Crystal	Space group	Case	Method	Calculated band gap [eV]
rhombohedral Hg$_{7}$Se$_{5}$Te$_{2}$	R3m, rhombohedral	ε$_{biax}$ = +1.5% in the (0001) plane	DFT-HSE06	0.0
Sn6Se5S	P-62m	-	DFT-PBEsol	0.0
cubic Ba$_{2}$IrO$_{6}$	Fm$\bar{3}$m, cubic	-	r²SCAN+SOC	0.0
rhombohedral Al$_{2}$B$_{2}$GaP$_{5}$	R3m, rhombohedral	-	DFT-HSE06	1.5